First-principles data

At the r²SCAN level, wurtzite Al0.67Sc0.33N with Ga on 16.7% of the cation sites ((0001) film at -2% biaxial strain, one quasi-random Al24Sc16Ga8N48 cell) (remark: not checked against measurements) shows a lattice constant a of 3.207 Å and a c of 5.177 Å.
At the r2SCAN+rVV10 level, the surface formed by adsorbing HCl on bare InP(110) at an areal density of 8.2 nm⁻² (1.47 nm² surface cell) (remark: a rebuilt layer, which a real surface needn't reach; from a provisional projection) shows a mean P–In back-bond ICOHP on the unmodified surface (bonds that stay intact, surface P later lifted and bonded to 2 added H) of -5.07 eV and a bond-averaged ICOHP after modification between a lifted surface P bound to 2 added H and the In neighbours to which it is still back-bonded of -4.38 eV.
According to r2SCAN+rVV10, one H2O molecule in low-density amorphous form of SiO₂ (bottleneck of one cell, ring = 7 Si + 7 O, d(bottleneck center–nearest atom) = 2.38 Å in the unperturbed host, guest–host d_min = 1.89 Å for H···O) (remark: not checked against measurements; the glass is a bond-switching model; one of the path's saddles is unconfirmed, so the barrier may be too low; a lower path may be missing) has an activation energy for permeation, from the gas phase to the top of the easiest path through the glass of -0.10 eV, a migration energy Em (deepest site to the peak of the lowest-barrier path across the glass) of 0.45 eV and a ZPVE contribution to the permeation energy barrier of 0.09 eV.
At the RPBE//rev-vdW-DF2 level, the reaction Ru(cymene)(chd)(g) + 16 (CH3)2NNH2(g) → Ru(s) + 16 CH3NCH2(g) + 16 HCN(g) + 27 H2(g) (chd: 1,3-cyclohexadiene, cymene: p-cymene) (remark: this method missed its lab check, putting depositions too far uphill) shows an E_elec(products) − E_elec(reactants) of 23.37 eV, a reaction Gibbs energy at 200 °C with all gaseous species at partial pressures of 1 bar of -13.85 eV, a reaction Gibbs energy at 300 °C with all gaseous species at partial pressures of 1 bar of -19.96 eV and a reaction Gibbs energy at 400 °C with all gaseous species at partial pressures of 1 bar of -26.16 eV.
According to transition-state theory on r2SCAN+rVV10, the reaction SiH2Cl2(g) → SiHCl2* + H* (dissociative adsorption) at the two atoms of one dimer (bare Si and bare Si) on clean Si-terminated Ge(001)-(2×1) (2.56 nm² surface cell) (remark: this method missed its lab check on barriers) has a log10 r (r in s⁻¹ per free site), from the gas phase at 1 Torr and 300 °C of 2.9, a log10 r (r in s⁻¹ per free site), from the gas phase at 1 Torr and 400 °C of 2.6, a log10 r (r in s⁻¹ per free site), from the gas phase at 1 Torr and 500 °C of 2.5, a log10 of the rate coefficient in s⁻¹ for crossing the barrier out of the adsorbed state at 300 °C of 10.7, a log10 of the rate coefficient in s⁻¹ for crossing the barrier out of the adsorbed state at 400 °C of 10.9 and a log10 of the rate coefficient in s⁻¹ for crossing the barrier out of the adsorbed state at 500 °C of 11.1.
At the a mean-field microkinetic model on r2SCAN+rVV10//rev-vdW-DF2 (worse than guessing on published processes) level, the thermal ALD cycle W(CO)₆ → purge → SiH₄ → purge → H₂ → purge for WSi₂ on Si-terminated WSi₂(112) of the tetragonal phase (doses: 10 Pa for 2 s then 100 Pa for 10 s then 100 Pa for 10 s, with 5 s purges) (remark: this model missed its lab check; growth from the precursor alone may be false; the model has no sink for the precursor's carbon, so any that stays limits growth; saturation is unsure, as dense layers rebuild the surface; self-limited growth, with solid SiC favoured) shows a net areal density of Si atoms added per cycle at 300 °C of 3.8 atoms/nm² and a net areal density of W atoms added per cycle at 300 °C of 1.9 atoms/nm².
At the PBE0-D3(BJ) level, gaseous TeI2 shows an interatomic distance between the central tellurium atom and the iodine atom of the ligand of 2.681 Å, an intrinsic atomic orbital charge on the central Te of 0.21 e and a Bader partial charge on the Te centre of 0.36 e.
At the r2SCAN+rVV10 level, In_5/α-Al₂O₃(0001) (clean surface) (lowest-energy structure found, unreacted with the surface) (remark: this method missed its lab check; the flat form isn't level) shows a binding energy per atom relative to isolated adatoms (positive = bound) of 0.48 eV, a ΔE for detaching one adatom to infinite separation on the surface of 0.66 eV, an average energy per atom needed to remove all atoms of the cluster from the surface to vacuum as free atoms of 2.26 eV and an E_3 + E_2 − EN (adsorbed clusters, N the total number of atoms) of 0.98 eV.